Calculated properties

We ran TASK on r²SCAN geometries on InGaZnO4 (R3m) with Sc on 6.25% of the Ga sites (7.7×10²⁰ cm⁻³) (crystal with Ga and Zn in separate layers, periodic array of neutral dopants, at the undoped r2SCAN lattice, no spin-orbit coupling) (remark: not checked against measurements) and found that its band velocity relative to the undoped band's (corrected for the array's band folding, conduction band, at the level that one electron per dopant would reach) is 0.98, its spectral weight kept by the unfolded band (conduction band, at the level that one electron per dopant would reach) is 98 %, its share of the band on Sc (conduction band, at the level that one electron per dopant would reach) is 0.3 % and its share of the band on the replaced atom before doping (conduction band, at the level that one electron per dopant would reach) is 1.1 %. We ran r²SCAN+rVV10 on a single N atom adsorbed on Ir(110) (remark: not checked against measurements; the program warned about an electronic state; the slab's magnetism may be an artefact) and found that its adsorption energy from the free atom (negative if bound) is -5.525 eV. When the H$_{\mathrm{N}}$ defect in wurtzite AlN (neutral, H relaxed off the site, like an interstitial beside a vacancy) is calculated with HSE06 (partly with r²SCAN force constants) + T-matrix (remark: not checked against measurements), the lowest resonant phonon-scattering frequency (sharp or broad, from the scattering phase shifts) is 4.7 THz. When the band of the Si-N stretch of NH2 bonded to Si (one mode per cell) at the reacting site after the step N-H* + SiMe2(NMe2)2 → N-SiMe(NMe2)2* + CH4 on β-phase Si$_3$N$_4$ (0001) surface with areal densities of 6.0 NH$_2$/nm² and 6.0 NH/nm² (1.5 nm² cell) is calculated with PBEsol (remark: the product may have lower forms), the mean length of the stretching bonds is 1.729 Å. When the gas-phase dissociative electron attachment e⁻ + BMe2(SiMe3) → BMe(SiMe3) + CH3⁻ is calculated with ωB97M-V//ωB97X-D3(BJ) (remark: not checked against measurements), the thermochemical threshold energy at 0 K is 4.24 eV. When the aqueous cleavage of the Sc-N bond of ScCl2(H2O)-NHSc(OH)2(H2O) (a cluster model of ScN) by F⁻ (3 further explicit waters, etchant at 1 mol/L, a path on which the metal first binds the new group) is calculated with ωB97M-V/SMD//B3LYP-D4 (remark: this method missed its lab check; the metal has fewer neighbors than in many solids, so may react far more easily than its film; the metal may hold too few waters; ωB97M-V's barriers on metals are below measured ones; forms with a further bridge, which can be much lower, were left out), the Gibbs energy barrier at 25 °C (largest rise from the reactants or any minimum reached first) is 63.3 kJ/mol and the log10 of the Eyring rate per bond in s⁻¹ (25 °C, 1 mol/L of etchant) is 1.7. When Pd migration by the vacancy mechanism in MoP in P-6m2 (on Mo's site, paired with a vacancy of Mo) is calculated with PBEsol on r²SCAN geometries (remark: not checked against measurements; a structure wasn't relaxed in its final electronic state; an upper bound; activation energies built on it missed their lab check), the migration barrier (within the (001) plane) is 4.06 eV, the upper bound on the migration barrier (in all three dimensions) is 5.58 eV and the top of the highest hop in which the guest moves (above the lowest guest-vacancy pair) is 0.88 eV. We ran r2SCAN on vacancy-mediated migration of Bi in Cu in Fm-3m (on Cu's site, paired with a vacancy of Cu) and found that its Bader charge of Bi (in the lowest state) is 0.19 e, its magnetic moment of Bi (in the lowest state) is 0 μB, its relaxation volume (in the lowest state) is 11.4 Å³ and its shortest Bi-Cu distance (in the lowest state) is 2.59 Å. We ran RPBE//rev-vdW-DF2 on the reaction Ru(acac)2(CO)2* → Ru(CH3C(O)CC(CH3)O)(acac)(CO)2* + H* on Al-terminated RuAl(100) precovered with 1.9 acac per nm² (1.61 nm² cell, acac: acetylacetonate) and found that its energy of the transition state less that on the clean surface, both relative to the gas is 1.10 eV. When Si substituting for As at the As core of a 30° Shockley partial in AlAs in F-43m (Burgers vector 1/6⟨112⟩, line along ⟨110⟩, glide plane (111), core structure: glide set, with its core atoms paired along the line, one defect per 16.1 Å of line) is calculated with r2SCAN (remark: this method missed its lab check in Si; includes the potential of a charged line, which depends on the cell), the binding energy to the dislocation (positive if they attract, Fermi level 0.69 eV above the valence band) is 0.90 eV and the binding energy to the dislocation (positive if they attract, Fermi level 1.05 eV above the valence band) is 0.90 eV. When Y$_{\mathrm{Hf}}$–Si$_{\mathrm{Hf}}$ in hafnon (HfSiO$_4$) (charge 0, spin 1/2, about Cs symmetry, nucleus: Y with 8 O at 2.20 to 2.50 Å, part of the defect, 2.5 Å from the atom with the most spin) is calculated with r²SCAN on HSE06 geometries (remark: a lower, rearranged state exists; the isotropic part lacks core polarization), the isotropic ⁸⁹Y hyperfine coupling a is 3.01 MHz and the axial ⁸⁹Y hyperfine coupling b (A∥ = a + 2b) is -0.08 MHz. We ran HSE06 on Mg$_{\mathrm{Ga}}$–Fe$_{\mathrm{Ga}}$ in β-Ga$_2$O$_3$ (charge 0, spin 2, on the Ga site with 6 O at a mean 2.00 Å and the Ga site with 6 O at a mean 2.00 Å, about C1 symmetry, nucleus: Fe with 6 O at 1.79 to 2.10 Å, part of the defect and with the most spin) (remark: transition-metal guests' couplings missed their lab check; the orbital term is left out, and may be large) and found that its principal ⁵⁷Fe hyperfine value (smallest in size) is -10.6 MHz, its principal ⁵⁷Fe hyperfine value (middle in size) is -18.2 MHz, its principal ⁵⁷Fe hyperfine value (largest in size) is -22.4 MHz and its core-polarization part of the isotropic ⁵⁷Fe hyperfine coupling is -31.3 MHz.